formula; space group; case; functional; distance from Be to its nearest atom (at the core, charge -1) [Å]; Löwdin charge of Be (at the core, charge -1) [e]; distance of its best site from the core's centre (charge -1) [Å]; excess Voronoi volume of its best site in the clean core (charge -1) [%]
boron nitride; F-43m, No. 216; Be substituting for B at an undissociated screw dislocation, b = 1/2⟨110⟩, ξ ∥ ⟨110⟩, lowest-energy core among those found, 10.2 Å of line per defect; DFT (r2SCAN); 1.63; 1.61; 2.7; -1.1